Simulation summary

We ran DFT (PBE) on TiVCo2Si2 (space group Pmc21) (-1.2% uniaxial strain along [001]) and found that its longest distance from Co to its first shell of neighbours is 2.794 Å and its mean transverse strain is 0.345 %.

When FeCoNi₂ (space group Pmm2) is calculated with DFT (PBE), the density of states within about 0.2 eV of the Fermi level is 0.711 states/eV per atom, the spin polarisation near the Fermi level is -56.85 % and the largest spin moment on one atom is 2.753 μB.

We ran DFT (PBEsol) on ordered Sn₀.₅Si₀.₂₅Ge₀.₂₅O₂ (space group Immm) (-1.5% equibiaxial strain in (001)) and found that its mean electron mass is 0.25 electron masses.

We ran EAM (force field) on Co₂NiCu₂ (space group P3m1) (+0.75% [0001] uniaxial strain) and found that its volume is 11.5 Å³ per atom.

When 2H-WSe₂ (space group P6₃/mmc) (+2% [112̄0] uniaxial strain) is calculated with DFT-LDA, the energy relative to the unstrained cell is 4.715 meV/atom and the uniaxial stress, positive in tension is 3.768 GPa.

When cubic SrZrO₃ (space group Pm3̄m) is calculated with r2SCAN0, the calculated smallest direct gap is 6.481 eV.

When Fe₅Mn₃ (space group Cmmm) is calculated with DFT (PBE) (remark: doubtful), the density is 8.113 g/cm³, the mean distance to the nearest neighbour is 2.438 Å, the lattice constant a is 5.651 Å, the lattice constant b is 8.083 Å, the lattice constant c is 3.979 Å and the mean distance from the Mn site to its 8 nearest neighbours is 2.455 Å.

When Sr₃ZrSn₂O₉ (space group Cmmm) is calculated with HSE06@PBE, the calculated band gap is 4.36 eV.

We ran r2SCAN+D3(BJ) on ordered Nb₀.₅Ta₀.₅MoS₄ (space group P6̄m2) (at 1 gigapascals) and found that its lattice constant a is 3.240 Å, its lattice constant c is 24.12 Å, its density is 5.471 g/cm³, its mean distance to the nearest neighbour is 2.430 Å, its shortest distance from S to its first shell of neighbours is 2.414 Å and its longest distance from S to its first shell of neighbours is 2.447 Å.

When ordered ZnS₀.₂₅Se₀.₇₅ (space group Cm) (Cm configuration, 46% heteroatomic pairs) is calculated with r2SCAN meta-GGA, the energy of formation is -0.87 eV per atom.

When ScGeBi₃S₇ (space group P3m1) is calculated with DFT-LDA (remark: doubtful: it includes the strain energy of another functional's geometry), the energy of formation is -0.73 eV per atom.

When Sc₂ZnSiO₆ (space group P2₁/c) is calculated with DFT (PBEsol), the energy of formation is -2.94 eV per atom.

We ran DFT (PBEsol) on Nb3VO8 (space group Cmmm) and found that its net moment is 0.26 μB per atom.

We ran DFT (PBE) on Hf4C3N (space group R-3m) (+1.2% biaxial strain in the (11-20) plane) and found that its density of states within about 0.2 eV of the Fermi level is 0.149 states/eV per atom.

When HfNF (space group F4̄3m) is calculated with r2SCAN meta-GGA (remark: without LO-TO splitting), the top optical phonon is 558 cm⁻¹.

We ran vdW-DF on Cs₄RhCuC₄ (space group P3̄m1) (+4.5% equibiaxial strain in (112̄0)) and found that its volume is 32.1 Å³ per atom.